Computed values

formula; case; theory; remark; integrated spin magnetization in the atom's Voronoi volume [electrons]
monoclinic HfO2; Pd_Hf center, charge -1, spin 1/2, about C1 symmetry, nucleus: Hf with 7 O at 1.99 to 2.30 Å, 3.92 Å from the atom with the most spin; r2SCAN on HSE06 geometries; -; 0.009
4H-SiC; F_i–S_C pair, 4H polytype, charge 0, spin 1/2, on the hexagonal site of C, about Cs symmetry, nucleus: Si with 3 C at 1.84 to 1.85 Å and 1 S at 2.16 Å, with the most spin; PBEsol on HSE06 geometries; "probably depends on the cell's size; a mean over unlike nuclei or directions"; 0.136